DFT results

monoclinic HfO2 (space group P21/c), S on O's site next to Y on Hf's site, charge 0, spin 1/2, on the O site with 3 Hf at a mean 2.08 Å, about C1 symmetry, nucleus: O with 3 Hf at 2.08 to 2.15 Å, 2.56 Å from the atom with the most spin / DD-PBE0 on HSE06 geometries (remark: this charge is never the stable one) / isotropic ¹⁷O hyperfine coupling a: -7.78 MHz / axial ¹⁷O hyperfine coupling b (A∥ = a + 2b): -5.58 MHz / quadrupole coupling eQVzz/h of ¹⁷O: -1.36 MHz / net spin on the atom (in its Voronoi cell): 0.033 electrons
HfZrO₄ (space group Pc), Pt_Hf, polar orthorhombic phase, Hf and Zr in alternate (001) planes, charge -3, spin 1/2, about C1 symmetry, nucleus: O with 2 Zr at 2.05 to 2.19 Å and 1 Hf at 2.15 Å, 2.64 Å from the atom with the most spin / r2SCAN on HSE06 geometries (remark: this charge is never the stable one; in a test radical the isotropic part was over 25% off the all-electron value) / isotropic ¹⁷O hyperfine coupling a: -42.3 MHz / axial ¹⁷O hyperfine coupling b (A∥ = a + 2b): -14.7 MHz
alpha-Al₂O₃ (space group R3̄c), Cuᵢ-Mg_Al associate, charge -1, spin 1/2, about C3 symmetry, nucleus: O with 3 Al at 1.79 to 1.88 Å and 1 Cu at 2.14 Å, 2.38 Å from the atom with the most spin, mean of 3 alike / r2SCAN on HSE06 geometries (remark: this charge is never the stable one; in a test radical the isotropic part was over 25% off the all-electron value) / isotropic ¹⁷O hyperfine coupling a: -175 MHz / axial ¹⁷O hyperfine coupling b (A∥ = a + 2b): -15.1 MHz